Calculated properties

compound & space group & method & result \\
\hline
K3Se5 & P1 & r²SCAN+rVV10 & ρ_calc 3.36 g/cm3; formation energy with respect to competing phases 61 meV/atom; crystal binding energy relative to isolated atoms 2.87 eV/atom \\
CsLi2P & Pmmn & r²SCAN & ρ_calc 2.92 g/cm3; formation energy with respect to competing phases -13 meV/atom \\